We ran HSE06-D3(BJ)//r2SCAN+rVV10 on the reaction [C4H9O3P]H* + RuO4 → [C4H9O3P]ORuO2(OH)* at a full inhibitor layer of butylphosphonic acid (bound by BuPO3H2 + OH* → PC4H10O3* + H2O; 3.4 per nm²), less one molecule per cell, on amorphous SiO2 surface with an OH density of 4.1 nm⁻² (simulation cell cross-section 1.45 nm²) (remark: not checked against measurements; its electronic state is in doubt; one patch of a glass that a learned potential made; the slab has a lower form) and found that its energy of the transition state with respect to the separated reactants is 0.47 eV and its activation energy from the adsorbed state is 1.16 eV.